Computed values

r2SCAN meta-GGA predicts that the (01-13) surface of α-Ta2C in P-3m1 has a surface energy γ of 3.3 J m⁻². r2SCAN meta-GGA predicts that the (100) surface of BaLa2Se4 in I-42d (remark: perhaps lowered by a distortion) has a surface energy γ of 0.6 J m⁻². r2SCAN meta-GGA gives the (100) surface of CoScTe in F-43m (no spin) a surface energy γ of 1.5 J m⁻². r2SCAN meta-GGA predicts that a (11-1)-oriented surface of monoclinic Sr3IrO6 in P2_1/c, No. 14 has a surface energy γ of 1.1 J m⁻². r2SCAN meta-GGA gives a (001)-oriented surface of monoclinic tridymite (SiO2) in Cc, No. 9 (remark: may be polar) a surface energy γ of 1.9 J m⁻². In experiments on SiO2 (phase not stated), the mean surface energy is 0.2577 J/m² (powder, filler surface in air, sum of dispersion and polar components, gravimetric wetting measurement). r²SCAN+rVV10 gives a (110)-oriented surface of triclinic TaRe5Te8 in P1, No. 1 a surface energy γ of 0.5 J m⁻². r²SCAN+rVV10 gives a (071)-oriented surface of orthorhombic Bi2Sb in Imma, No. 74 a surface energy γ of 0.4 J m⁻². r2SCAN meta-GGA predicts that a (104)-oriented surface of tetragonal ReRu2Al3Ge2 in P4mm, No. 99 has a surface energy γ of 2.1 J m⁻². r2SCAN meta-GGA gives the (0001) surface of Li5Ag4Sb3 in P3m1 a surface energy γ of 0.5 J m⁻². r²SCAN+rVV10 predicts that the (30-31) surface of RaTiS3 in P63/mmc has a surface energy γ of 0.6 J m⁻². r²SCAN+rVV10 predicts that a (210)-oriented surface of cassiterite (SnO2) has a surface energy γ of 1.8 J m⁻². r2SCAN meta-GGA predicts that a (101)-oriented surface of orthorhombic PbMg2O4 in Pbam, No. 55 has a surface energy γ of 1.1 J m⁻². r²SCAN+rVV10 gives a (100)-oriented surface of orthorhombic K2ReN3 in Cmcm, No. 63 a surface energy γ of 0.3 J m⁻². r²SCAN+rVV10 predicts that a (01-12)-oriented surface of rhombohedral CsNdCuTe3 in R3m, No. 160 has a surface energy γ of 0.2 J m⁻². r2SCAN meta-GGA gives the (130) surface of GdFeNi4 in Cmmm a surface energy γ of 2.1 J m⁻². r2SCAN meta-GGA gives a (20-1)-oriented surface of monoclinic Al3SiP2ON7 in Pm, No. 6 (remark: may be polar) a surface energy γ of 2.2 J m⁻². r²SCAN+rVV10 gives a (114)-oriented surface of tetragonal AgBr2 in P4/nmm, No. 129 (remark: perhaps lowered by a distortion) a surface energy γ of 0.2 J m⁻². r²SCAN+rVV10 gives a (10-11)-oriented surface of rhombohedral Au3SbS3 in R3c, No. 161 (remark: may be polar) a surface energy γ of 0.6 J m⁻². r²SCAN+rVV10 gives a (01-12)-oriented surface of rhombohedral TlHg3Cd3GeSb3Se12 in R3, No. 146 a surface energy γ of 0.5 J m⁻². r2SCAN meta-GGA gives a (001)-oriented surface of monoclinic Zn3Be2S5 in P2_1, No. 4 a surface energy γ of 0.5 J m⁻². r²SCAN+rVV10 gives a (201)-oriented surface of orthorhombic TlGeTe2 in Pbam, No. 55 (remark: perhaps lowered by a distortion) a surface energy γ of 0.3 J m⁻². r2SCAN meta-GGA gives a (001)-oriented surface of orthorhombic TaNiOs in Pnma, No. 62 (spin-restricted) a surface energy γ of 2.6 J m⁻². r²SCAN+rVV10 gives a (100)-oriented surface of orthorhombic MgAl2SiP4 in Pmn2_1, No. 31 a surface energy γ of 1.0 J m⁻². r2SCAN meta-GGA predicts that a (001)-oriented surface of tetragonal Ti4TaN4 in I4/m, No. 87 has a surface energy γ of 1.6 J m⁻².